Calculated properties

## m-hafnium dioxide, Cu substitutional on Hf, total spin moment of 1 μB in the -2 charge state and 0 μB in the -3 charge state
HSE06 hybrid DFT results
remark: such values missed their lab check
relaxation energy (charge -2, from the geometry of charge -3): 1.10 eV
Huang Rhys factor (charge -2, from the geometry of charge -3): 25
effective phonon energy (charge -2, along the -2/-3 configuration coordinate): 38 meV
relaxation energy (charge -3, from the geometry of charge -2): 1.11 eV
Huang Rhys factor (charge -3, from the geometry of charge -2): 28
effective phonon energy (charge -3, along the -2/-3 configuration coordinate): 34 meV